With AMSET without the carriers' screening of phonons (r2SCAN's bands fitted to HSE06's, with spin-orbit coupling), we obtain for orthorhombic ordered Mg0.75Cd0.25O (space group Pmn21) a share of polar phonons in the pure crystal's scattering of holes at 900 K of 75 %, a ratio of the best axis's peak power factor with holes at 900 K by AMSET to the worst axis's at that doping of 9.0, a peak power factor with holes at 900 K by AMSET along the best axis of 3.9 μW/(cm K²), a conductivity with 10¹⁹ holes per cm³ at 900 K by AMSET of 0.00 S/cm and a mobility with 10¹⁹ holes per cm³ at 900 K by AMSET of 0.0 cm²/(V s).
With AMSET without the carriers' screening of phonons (r2SCAN's bands fitted to HSE06's, with spin-orbit coupling), we obtain for MgCdTeS (space group P3m1) a share of polar phonons in the pure crystal's scattering of holes at 900 K of 91 %, a ratio of the best axis's peak power factor with holes at 900 K by AMSET to the worst axis's at that doping of 74.6, a peak power factor with holes at 900 K by AMSET along the best axis of 8.3 μW/(cm K²), a conductivity with 10¹⁹ holes per cm³ at 900 K by AMSET of 17 S/cm and a mobility with 10¹⁹ holes per cm³ at 900 K by AMSET of 11 cm²/(V s).
With AMSET without the carriers' screening of phonons (r2SCAN's bands fitted to HSE06's, with spin-orbit coupling), we obtain for tetragonal SrAgTeF (space group P4/nmm) a share of polar phonons in the pure crystal's scattering of holes at 900 K of 98 %, a ratio of the best axis's peak power factor with holes at 900 K by AMSET to the worst axis's at that doping of 54.6, a peak power factor with holes at 900 K by AMSET along the best axis of 8.0 μW/(cm K²), a conductivity with 10¹⁹ holes per cm³ at 900 K by AMSET of 6 S/cm and a mobility with 10¹⁹ holes per cm³ at 900 K by AMSET of 4 cm²/(V s).
With AMSET without the carriers' screening of phonons (r2SCAN's bands fitted to HSE06's, with spin-orbit coupling), we obtain for BaCaSn (space group Pnma) a share of polar phonons in the pure crystal's scattering of holes at 900 K of 90 %, a ratio of the best axis's peak power factor with holes at 900 K by AMSET to the worst axis's at that doping of 5.7, a peak power factor with holes at 900 K by AMSET along the best axis of 10.4 μW/(cm K²), a conductivity with 10¹⁹ holes per cm³ at 900 K by AMSET of 10 S/cm and a mobility with 10¹⁹ holes per cm³ at 900 K by AMSET of 4 cm²/(V s).